Computed values

| Compound | System | Functional | Remark | Result |
|---|---|---|---|---|
| wurtzite-structure ZnO with 50% of its cation sites occupied by Be | zero external stress, random alloy modelled by one Zn24Be24O48 SQS, no domain walls | LDA | the same calculation in r2SCAN+rVV10 missed its lab check | piezoelectric charge constant d31 -2.6 pm/V; piezoelectric charge constant d15 -5.0 pm/V |
| ZrO2 (polar orthorhombic Pca2₁) doped with Yb on 12.5% of the cation sublattice and charge-balanced by vacancies on 3.12% of O sites | cell and ions relaxed to zero stress, single Zr28Yb4O62 SQS cell, single-domain state, 1 along the long axis, 3 along P measured from the fluorite phase | HSE06 | not checked against measurements; the polar phase is strongly distorted; uncertain, as one strain is very soft | piezoelectric charge constant d31 0.2 pm/V; piezoelectric charge constant d32 -3.3 pm/V; piezoelectric charge constant d15 -2.0 pm/V; piezoelectric charge constant d24 17.9 pm/V |
| (Zn, Ti)-codoped w-Al0.67Sc0.33N with Zn on 8.33% and Ti on 8.33% of cation sites | zero external stress, random alloy modelled by one Al24Sc16Ti4Zn4N48 SQS, no domain walls | r2SCAN+rVV10 | this method missed its lab check; uncertain, as one strain is very soft | piezoelectric charge constant d31 -14.2 pm/V; piezoelectric charge constant d15 -2.1 pm/V |
| polar orthorhombic (Pca21) ZrO2 with Tm on 18.8% of the cation sites and compensating vacancies on 4.69% of the O sites | stress-free, one quasi-random Zr26Tm6O61 cell, single domain, axis 1 the long one and 3 along the polarization as counted from fluorite | r2SCAN | not checked against measurements; the polar phase is strongly distorted | piezoelectric charge constant d31 2.3 pm/V; piezoelectric charge constant d32 -3.2 pm/V; piezoelectric charge constant d15 2.8 pm/V; piezoelectric charge constant d24 8.8 pm/V |
| polar orthorhombic (Pca21) Hf0.5Zr0.5O2 with La on 12.5% of the cation sites, Si on 6.25% of the cation sites and compensating vacancies on 3.12% of the O sites | stress-free, one quasi-random Hf13Zr13La4Si2O62 cell, single domain, axis 1 the long one and 3 along the polarization as counted from fluorite | r2SCAN+rVV10 | not checked against measurements | piezoelectric charge constant d31 -2.2 pm/V; piezoelectric charge constant d32 -3.9 pm/V; piezoelectric charge constant d15 0.4 pm/V; piezoelectric charge constant d24 7.7 pm/V |
| polar orthorhombic (Pca21) ZrO2 with Sb on 12.5% of the cation sites and compensating vacancies on 3.12% of the O sites | stress-free, one quasi-random Zr28Sb4O62 cell, single domain, axis 1 the long one and 3 along the polarization as counted from fluorite | PBEsol | not checked against measurements; uncertain, as one strain is very soft | piezoelectric charge constant d31 -5.3 pm/V; piezoelectric charge constant d32 -3.8 pm/V; piezoelectric charge constant d15 -13.8 pm/V; piezoelectric charge constant d24 10.7 pm/V |
| Pca2₁ Hf0.5Zr0.5O2 with 25% Ce on the cation sites | cell and ions relaxed to zero stress, single Hf12Zr12Ce8O64 SQS cell, single-domain state, 1 along the long axis, 3 along P measured from the fluorite phase | r2SCAN+rVV10 | not checked against measurements | piezoelectric charge constant d31 -0.2 pm/V; piezoelectric charge constant d32 -2.0 pm/V; piezoelectric charge constant d15 -0.9 pm/V; piezoelectric charge constant d24 9.4 pm/V |
| polar orthorhombic (Pca21) ZrO2 with Ca on 9.38% of the cation sites and compensating vacancies on 4.69% of the O sites | stress-free, one quasi-random Zr29Ca3O61 cell, single domain, axis 1 the long one and 3 along the polarization as counted from fluorite | LDA | not checked against measurements; the polar phase is strongly distorted; uncertain, as one strain is very soft | piezoelectric charge constant d31 2.4 pm/V; piezoelectric charge constant d32 -2.0 pm/V; piezoelectric charge constant d15 4.0 pm/V; piezoelectric charge constant d24 13.9 pm/V |
| non-centrosymmetric orthorhombic HfO2 (Pca2_1) with a cation-site Y fraction of 12.5%, a compensating O-site vacancy fraction of 3.12% and dopant clustering on adjacent sites | zero stress, Hf28Y4O62 supercell, single domain, axis 1 ∥ long axis, axis 3 ∥ P (fluorite reference) | r2SCAN+rVV10 | not checked against measurements | piezoelectric charge constant d31 2.6 pm/V; piezoelectric charge constant d32 -4.0 pm/V; piezoelectric charge constant d15 4.3 pm/V; piezoelectric charge constant d24 10.7 pm/V |
| polar orthorhombic (Pca21) Hf0.5Zr0.5O2 with La on 6.25% of the cation sites and P on 6.25% of the cation sites | stress-free, one quasi-random Hf14Zr14La2P2O64 cell, single domain, axis 1 the long one and 3 along the polarization as counted from fluorite | HSE06 | not checked against measurements; the polar phase is strongly distorted; a more distorted form of the stress-free polar phase is lower; uncertain, as one strain is very soft | piezoelectric charge constant d31 120.3 pm/V; piezoelectric charge constant d32 -128.7 pm/V; piezoelectric charge constant d15 -9.4 pm/V; piezoelectric charge constant d24 10.7 pm/V |
| wurtzite-structure GaN with 20.8% of its cation sites occupied by B | zero external stress, random alloy modelled by one Ga38B10N48 SQS, no domain walls | PBEsol | the same calculation in r2SCAN+rVV10 missed its lab check | piezoelectric charge constant d31 -1.0 pm/V; piezoelectric charge constant d15 -2.6 pm/V |
| (Ca, Ta)-codoped w-AlN with Ca on 33.3% and Ta on 16.7% of cation sites | zero external stress, random alloy modelled by one Al24Ca16Ta8N48 SQS, no domain walls | r2SCAN | the same calculation in r2SCAN+rVV10 missed its lab check; uncertain, as one strain is very soft | piezoelectric charge constant d31 -9.9 pm/V; piezoelectric charge constant d15 -3.8 pm/V |
| polar orthorhombic (Pca21) Hf0.5Zr0.5O2 with N on 6.25% of the anion sites and compensating vacancies on 3.12% of the O sites | cell and ions relaxed to zero stress, single Hf16Zr16O58N4 SQS cell, single-domain state, 1 along the long axis, 3 along P measured from the fluorite phase | r2SCAN+rVV10 | not checked against measurements | piezoelectric charge constant d31 1.7 pm/V; piezoelectric charge constant d32 -3.3 pm/V; piezoelectric charge constant d15 -0.3 pm/V; piezoelectric charge constant d24 13.3 pm/V |
| polar orthorhombic (Pca2_1) ZrO2, Ga on 6.25% of cation sites, Sc on 6.25% of cation sites, compensating O vacancies on 3.12% of O sites | cell and ions relaxed to zero stress, single Zr28Ga2Sc2O62 SQS cell, single-domain state, 1 along the long axis, 3 along P measured from the fluorite phase | LDA | not checked against measurements; the polar phase is strongly distorted; uncertain, as one strain is very soft | piezoelectric charge constant d31 23.7 pm/V; piezoelectric charge constant d32 -41.5 pm/V; piezoelectric charge constant d15 0.2 pm/V; piezoelectric charge constant d24 70.2 pm/V |
| polar orthorhombic (Pca21) ZrO2 with Ti on 25% of the cation sites | stress-free, one quasi-random Zr24Ti8O64 cell, single domain, axis 1 the long one and 3 along the polarization as counted from fluorite | PBEsol | not checked against measurements; uncertain, as one strain is very soft | piezoelectric charge constant d31 -22.1 pm/V; piezoelectric charge constant d32 -5.2 pm/V; piezoelectric charge constant d15 -21.5 pm/V; piezoelectric charge constant d24 11.3 pm/V |
| wurtzite GaN with Li on 12.5% of the cation sites and Nb on 12.5% of the cation sites | stress-free, one quasi-random Ga36Li6Nb6N48 cell, single domain | HSE06 | the same calculation in r2SCAN+rVV10 missed its lab check | piezoelectric charge constant d31 -1.0 pm/V; piezoelectric charge constant d15 -2.0 pm/V |
| polar orthorhombic (Pca21) HfO2 with Sc on 9.38% of the cation sites and P on 9.38% of the cation sites | cell and ions relaxed to zero stress, single Hf26Sc3P3O64 SQS cell, single-domain state, 1 along the long axis, 3 along P measured from the fluorite phase | LDA | not checked against measurements | piezoelectric charge constant d31 -1.4 pm/V; piezoelectric charge constant d32 -3.5 pm/V; piezoelectric charge constant d15 0.9 pm/V; piezoelectric charge constant d24 10.1 pm/V |
| ZrO2 (polar orthorhombic Pca2₁) doped with Yb on 18.8% of the cation sublattice and charge-balanced by vacancies on 4.69% of O sites | cell and ions relaxed to zero stress, single Zr26Yb6O61 SQS cell, single-domain state, 1 along the long axis, 3 along P measured from the fluorite phase | LDA | not checked against measurements; the polar phase is strongly distorted | piezoelectric charge constant d31 4.4 pm/V; piezoelectric charge constant d32 -2.4 pm/V; piezoelectric charge constant d15 4.8 pm/V; piezoelectric charge constant d24 9.1 pm/V |
| HfO2 (polar orthorhombic Pca2₁) doped with Sc on 18.8% of the cation sublattice and charge-balanced by vacancies on 4.69% of O sites | cell and ions relaxed to zero stress, single Hf26Sc6O61 SQS cell, single-domain state, 1 along the long axis, 3 along P measured from the fluorite phase | LDA | not checked against measurements; the polar phase is strongly distorted; a more distorted form of the stress-free polar phase is lower | piezoelectric charge constant d31 25.4 pm/V; piezoelectric charge constant d32 -6.1 pm/V; piezoelectric charge constant d15 4.5 pm/V; piezoelectric charge constant d24 18.7 pm/V |
| polar orthorhombic (Pca21) Hf0.5Zr0.5O2 with Dy on 12.5% of the cation sites and compensating vacancies on 3.12% of the O sites | stress-free, one quasi-random Hf14Zr14Dy4O62 cell, single domain, axis 1 the long one and 3 along the polarization as counted from fluorite | PBEsol | not checked against measurements | piezoelectric charge constant d31 3.0 pm/V; piezoelectric charge constant d32 -3.5 pm/V; piezoelectric charge constant d15 4.6 pm/V; piezoelectric charge constant d24 11.4 pm/V |
| ZrO2 (polar orthorhombic Pca2₁) doped with Sc on 12.5% of the cation sublattice and charge-balanced by vacancies on 3.12% of O sites | cell and ions relaxed to zero stress, single Zr28Sc4O62 SQS cell, single-domain state, 1 along the long axis, 3 along P measured from the fluorite phase | HSE06 | not checked against measurements; the polar phase is strongly distorted | piezoelectric charge constant d31 1.8 pm/V; piezoelectric charge constant d32 -4.1 pm/V; piezoelectric charge constant d15 -0.7 pm/V; piezoelectric charge constant d24 10.3 pm/V |
| polar orthorhombic (Pca21) Hf0.5Zr0.5O2 with In on 12.5% of the cation sites and compensating vacancies on 3.12% of the O sites | stress-free, one quasi-random Hf14Zr14In4O62 cell, single domain, axis 1 the long one and 3 along the polarization as counted from fluorite | LDA | not checked against measurements; the polar phase is strongly distorted | piezoelectric charge constant d31 3.8 pm/V; piezoelectric charge constant d32 -4.4 pm/V; piezoelectric charge constant d15 8.4 pm/V; piezoelectric charge constant d24 19.6 pm/V |
| Hf0.75Zr0.25O2 (polar orthorhombic Pca2₁) doped with La on 12.5% of the cation sublattice and charge-balanced by vacancies on 3.12% of O sites | cell and ions relaxed to zero stress, single Hf21Zr7La4O62 SQS cell, single-domain state, 1 along the long axis, 3 along P measured from the fluorite phase | HSE06 | not checked against measurements; the polar phase is strongly distorted; uncertain, as one strain is very soft | piezoelectric charge constant d31 -3.9 pm/V; piezoelectric charge constant d32 -2.8 pm/V; piezoelectric charge constant d15 -1.3 pm/V; piezoelectric charge constant d24 6.2 pm/V |
| Hf0.5Zr0.5O2 (polar orthorhombic Pca2₁) doped with Sc on 18.8% of the cation sublattice and charge-balanced by vacancies on 4.69% of O sites | cell and ions relaxed to zero stress, single Hf13Zr13Sc6O61 SQS cell, single-domain state, 1 along the long axis, 3 along P measured from the fluorite phase | PBEsol | not checked against measurements; the polar phase is strongly distorted; a more distorted form of the stress-free polar phase is lower; uncertain, as one strain is very soft | piezoelectric charge constant d31 4.5 pm/V; piezoelectric charge constant d32 -3.2 pm/V; piezoelectric charge constant d15 8.2 pm/V; piezoelectric charge constant d24 15.9 pm/V |
| polar orthorhombic (Pca2_1) ZrO2, Gd on 12.5% of cation sites, Ge on 6.25% of cation sites, compensating O vacancies on 3.12% of O sites | cell and ions relaxed to zero stress, single Zr26Gd4Ge2O62 SQS cell, single-domain state, 1 along the long axis, 3 along P measured from the fluorite phase | HSE06 | not checked against measurements; the polar phase is strongly distorted | piezoelectric charge constant d31 2.6 pm/V; piezoelectric charge constant d32 -2.0 pm/V; piezoelectric charge constant d15 1.2 pm/V; piezoelectric charge constant d24 12.9 pm/V |
| polar orthorhombic (Pca21) Hf0.5Zr0.5O2 with Y on 18.8% of the cation sites and compensating vacancies on 4.69% of the O sites | stress-free, one quasi-random Hf13Zr13Y6O61 cell, single domain, axis 1 the long one and 3 along the polarization as counted from fluorite | PBEsol | not checked against measurements; the polar phase is strongly distorted; a more distorted form of the stress-free polar phase is lower | piezoelectric charge constant d31 1.7 pm/V; piezoelectric charge constant d32 -2.0 pm/V; piezoelectric charge constant d15 1.8 pm/V; piezoelectric charge constant d24 11.3 pm/V |
| Hf0.5Zr0.5O2 (polar orthorhombic Pca2₁) doped with Cd on 9.38% of the cation sublattice and charge-balanced by vacancies on 4.69% of O sites | cell and ions relaxed to zero stress, single Zr15Hf14Cd3O61 SQS cell, single-domain state, 1 along the long axis, 3 along P measured from the fluorite phase | PBEsol | not checked against measurements; the polar phase is strongly distorted; a more distorted form of the stress-free polar phase is lower | piezoelectric charge constant d31 4.2 pm/V; piezoelectric charge constant d32 -2.8 pm/V; piezoelectric charge constant d15 10.0 pm/V; piezoelectric charge constant d24 22.7 pm/V |
| ZrO2 (polar orthorhombic Pca2₁) doped with Lu on 12.5% of the cation sublattice and charge-balanced by vacancies on 3.12% of O sites | cell and ions relaxed to zero stress, single Zr28Lu4O62 SQS cell, single-domain state, 1 along the long axis, 3 along P measured from the fluorite phase | PBEsol | not checked against measurements; uncertain, as one strain is very soft | piezoelectric charge constant d31 3.0 pm/V; piezoelectric charge constant d32 -4.1 pm/V; piezoelectric charge constant d15 0.4 pm/V; piezoelectric charge constant d24 20.2 pm/V |